First-principles data

[WC] Ag3 Co1 in Pmm2, no. 25, uniaxial [100] strain of +3%: net magnetization = 0.41 Bohr magnetons per atom
[PBE+U] Ag1 F10 Fe3 in Cc, no. 9: net magnetization = 0.00 Bohr magnetons per atom
[PBE] Fe1 Mn1 Na1 O4 in Imma, no. 74, uniaxial [001] strain of +1.5%: net magnetization = 0.26 Bohr magnetons per atom
[PBE] Fe1 Mn1 Ni4 Pt2 in Pmm2, no. 25: net magnetization = 1.24 Bohr magnetons per atom
[PBE] Mn1 Pt1 Te2 in Pmma, no. 51, uniaxial [100] strain of +2%: net magnetization = 0.81 Bohr magnetons per atom
[PBE] C2 Si1 V1 in P3m1, no. 156, ferromagnetic (10-11) sheets with alternating magnetization: net magnetization = 0.00 Bohr magnetons per atom
[PBE+U] Li5Mn2Ni5O12 in C2: net magnetization = 0.62 Bohr magnetons per atom
[LDA] Ni4 Pb1 Si3 V4 in P-43m, no. 215: net magnetization = 0.30 Bohr magnetons per atom
[rSCAN] Al2 Gd1 O6 Yb1 in P-3m1, no. 164, 10 GPa (remark: 4f moments left out): net magnetization = 0.70 Bohr magnetons per atom
[r2SCAN+rVV10] Mo1 Re1 Te4 in P-6m2, no. 187: net magnetization = 0.16 Bohr magnetons per atom
[RPBE] Co1 Hf2 Ni3 Si4 in C222, no. 21: net magnetization = 0.09 Bohr magnetons per atom
[PBEsol] Mn1 Ni3 O4 in P2/m, no. 10, (001) biaxial strain, ε = -1%: net magnetization = 0.00 Bohr magnetons per atom
[PBE] Co3 Cu1 Ni4 in P4mm, no. 99, +2% axial strain along [100] at fixed cross-section: net magnetization = 0.93 Bohr magnetons per atom
[PBE+U] F1 Na2 Ni1 O2 in P-3m1, no. 164: net magnetization = 0.17 Bohr magnetons per atom
[PBEsol] Al9 Cd1 Mn1 Mo1 in P-6m2, no. 187: net magnetization = 0.09 Bohr magnetons per atom
[PBEsol] B3 Co4 in C2/c, no. 15, uniaxial [001] strain of +1%: net magnetization = 0.16 Bohr magnetons per atom